When CePt5Sb (R-3m) is calculated with DFT-r2SCAN, the density is 15.84 g/cm³, the E_compound − E_competing phases is 27 meV/atom, the cohesive energy per atom is 5.73 eV/atom and the density of states at the Fermi level is 0.54 per eV per atom.
When ErOs2Si2 (I4/mmm, #139) is calculated with DFT-r2SCAN, the density is 12.20 g/cm³, the E_compound − E_competing phases is -107 meV/atom and the density of states at the Fermi level is 0.53 per eV per atom.
We ran r²SCAN+rVV10 on LuAgTe2 (P2/m, #10) and found that its net spin moment is 0.0 μ_B/atom.
We ran DFT-HSE06 on LuBiO4 (I-4m2, #119) and found that its calculated direct band gap is 2.88 eV and its density is 7.92 g/cm³.